PBEsol (partly with r2SCAN force constants) + T-matrix and Boltzmann transport predicts that Y on Ga's site in ZnInGaO4 [R3m] (ordered model, neutral, 1e20 defects/cm³) (remark: the same calculation in r2SCAN missed its lab check; the real, disordered material conducts heat much less well) has a mean defect-induced phonon scattering rate at 1.5 THz of 0.70 ns⁻¹ and a mean defect-induced phonon scattering rate at 2 THz of 6.5 ns⁻¹.

r2SCAN + T-matrix and Boltzmann transport predicts that a Li-for-Si substitution (Li_{Si}) in zinc-blende carborundum (charge state -1, 2 unpaired electrons, free-carrier scattering neglected, defect concentration 1 × 10²⁰ cm⁻³) (remark: this method missed its lab check on dopants that give free carriers; the defect's scattering is probably a little low; leaves out scattering by the defect's spin or reorientation; rough, as its electronic state depends on the k-points) has a mean defect-induced phonon scattering rate at 2 THz of 0.46 ns⁻¹, a mean defect-induced phonon scattering rate at 3 THz of 2.4 ns⁻¹, a mean defect-induced phonon scattering rate at 4 THz of 8.3 ns⁻¹, a mean defect-induced phonon scattering rate at 6 THz of 51 ns⁻¹, a mean defect-induced phonon scattering rate at 8 THz of 140 ns⁻¹ and a mean defect-induced phonon scattering rate at 12 THz of 100 ns⁻¹.